1. α-cristobalite SiO2(101) with 4.9 single silanols per nm², reaction O-AlMeCl* + OH → O-AlCl(OH)* + Me (ligand's substitution by a radical; following O-H* + AlMe2Cl → O-AlMeCl* + CH4; the grafted Al is bonded to one O and one OH of the surface), 1.63 nm² cell: rev-vdW-DF2//r²SCAN+rVV10 (remark: not checked against measurements; a barrierless path may exist; the saddle may be that of another motion) transition-state energy (relative to the separated reactants) -1.51 eV, reverse barrier (from the adsorbed products) 0.55 eV
2. decomposition of surface-bound SiFI₃ to surface-bound SiI₃ and F on Si-terminated ZrSi₂(021) (c < a < b): rev-vdW-DF2 (remark: not checked against measurements) reaction energy (each species adsorbed separately) -1.07 eV
3. clean NiAl(110), ordered monolayer of the carboxylic acid C12H24O2 (R-COOH → RCOO* + ½ H2, R = undecyl), coverage 3.46 molecules nm⁻², 2 per surface cell: rev-vdW-DF2 (remark: this kind of calculation missed its lab check) monolayer thickness (from the uncoated surface's top atom to the molecules', not counting H) 11.8 Å
4. tantalum(III) nitride [P-62m], He at a vacancy trap on the Ta sublattice, lowest-energy Ta site: r²SCAN+rVV10 on rescaled r²SCAN geometries (remark: not checked against measurements) log10 of the vacancies per host atom needed to trap half of the He (100 °C) -55.3, log10 of the vacancies per host atom needed to trap half of the He (400 °C) -30.7, log10 of the vacancies per host atom needed to trap half of the He (800 °C) -19.3
5. TaAl3 [I4/mmm], D022 structure, in shear on (001) along [010], other stresses relaxed: r²SCAN (remark: past the first instability in r2SCAN) distance between the Ta-Al neighbours that the load stretches most (at 24.5% shear strain) 3.414 Å, distance between the Ta-Al neighbours that the load stretches most (at 28% shear strain) 3.514 Å, distance between the Ta-Al neighbours that the load stretches most (at 30% shear strain) 3.574 Å, distance between the Ta-Al neighbours that the load stretches most (at 31.5% shear strain) 3.618 Å, distance between the Ta-Al neighbours that the load stretches most (at 33.2% shear strain) 3.674 Å
6. one-layer-thick 2D WS₂, one impact of a neutral 15 eV Ar atom, at normal incidence, aiming point 0.1 Å from the highest-lying W atom, impact line 1.77 Å from a top S and 1.80 Å from another top S, slab temperature 0 K, depths taken below the host's highest atom, negative above it: r²SCAN molecular dynamics (remark: one trajectory, not a mean) gain in potential energy (at 74.4 fs) 8.80 eV, gain in potential energy (at 90.5 fs) 8.07 eV, gain in potential energy (at 103.9 fs) 4.87 eV, gain in potential energy (at 116.7 fs) 2.36 eV, gain in potential energy (at 160.5 fs) 4.30 eV, gain in potential energy (at 499.6 fs) 5.71 eV
7. rutile titanium(IV) oxide [P4₂/mnm], Ni incorporated on the Ti sublattice, N↑ − N↓ equivalent to 0 μB at q = 0 and 1 μB at q = -1: r²SCAN (remark: the same atoms are lower as another defect; the spin is unsure; a lower electronic state was found; depends on the cell's size; the host also self-traps holes; such barriers missed their lab check, and real ones can be far lower) classical capture barrier from the configuration-coordinate curves (hole capture at charge -1) 0.09 eV, Marcus capture barrier (hole capture at charge -1) 0.08 eV
8. Zr-O cleavage reaction in the wet etch of Zr silicate by aqueous HF₂⁻ (model cluster ZrF₃-OSi(OH)₃), 1 M etchant, 3 more waters treated explicitly, bond from the metal to the incoming group forms first: ωB97M-V/SMD//B3LYP-D4 (remark: this method missed its lab check; includes the metal's uptake of water; the metal may hold too few waters; forms with a further bridge, which can be much lower, were left out) electronic energy of the reactant complex relative to the separated reactants -159.9 kJ/mol, electronic energy of the first transition state relative to the separated reactants (Zr-F forms and H transfer) -133.0 kJ/mol, electronic energy of the first intermediate relative to the separated reactants (with the bond whole and a new group other than water on the metal) -177.0 kJ/mol, electronic energy of the second transition state relative to the separated reactants (Zr-F forms and H transfer) -146.4 kJ/mol, electronic energy of the second intermediate relative to the separated reactants (with the bond whole and a new group other than water on the metal) -191.4 kJ/mol, electronic energy of the third transition state relative to the separated reactants (H transfer) -192.0 kJ/mol
9. ferroelectric orthorhombic (Pca2_1) Hf₀.₅Zr₀.₅O₂ with 1.56% uncompensated oxygen vacancies (per O site), (111) thin film, in-plane biaxial strain 0%, one Hf₁₆Zr₁₆O₆₃ quasirandom supercell, homogeneous ferroelectric switching along the polar/spacer layer-exchange path: r²SCAN+rVV10 (remark: not checked against measurements) switching barrier 61.1 meV per formula unit, energy of the reversed state relative to the start, with the dopants left in place 8.3 meV per formula unit, spontaneous polarization (half the charge switched along c) 54.2 μC/cm², spontaneous polarization (normal to the film) 31.7 μC/cm²
10. 4H-carborundum, Cl–N complex (Cl_C–N_C), 4H polytype, charge -1, spin 1/2, on the hexagonal site of C and the hexagonal site of C, about C1 symmetry, nucleus: Cl with 2 Si at 2.14 to 2.43 Å, part of the defect, 2.43 Å from the atom with the most spin: r²SCAN on HSE06 geometries (remark: the isotropic part lacks core polarization; in a test radical the isotropic part was over 25% off the all-electron value) isotropic ³⁵Cl hyperfine coupling a 39.2 MHz, axial ³⁵Cl hyperfine coupling b (A∥ = a + 2b) 2.85 MHz
11. FeF₃ in its bulk form [R-3c], etch reaction FeF3(s) + 2 Hhfac(g) → FeF(hfac)2(g) + 2 HF(g): rev-vdW-DF2//r²SCAN+rVV10 (remark: only r2SCAN+rVV10 has a lab check's verdict) overall reaction energy per atom removed 1.27 eV
12. Si diffusion in bulk fcc Rh: GGA-PBEsol (remark: the same calculation in r2SCAN missed its lab check) migration barrier of the pair of substitutional Si and a vacancy on Rh sites 1.31 eV